Calculated properties

At the r²SCAN level, CaAgF$_5$($\bar{1}$13) [P$\bar{1}$, triclinic] shows a surface energy of 0.33 J/m^2. At the r²SCAN level, TiZn$_2$ Laves phase(20$\bar{2}$1) shows a surface energy of 1.75 J/m^2. At the r²SCAN level, Y$_3$ZnIn$_2$(213) [P4/mmm, tetragonal] shows a surface energy of 1.12 J/m^2. According to r2SCAN+rVV10, CuHgTe$_2$(100) [I$\bar{4}$2d, tetragonal] has a surface energy of 0.46 J/m^2.